## ZrTc2Zn [Fm-3m]
r²SCAN+rVV10 results
magnetic moment: 0.00 μ_B/atom

## ScAlO3 [C2/m]
r²SCAN+rVV10 results
shear modulus: 85 GPa
elastic modulus (E): 218 GPa
observed: ScAlO3 (perovskite, Pnma): shear modulus 140 GPa (isotropic aggregate)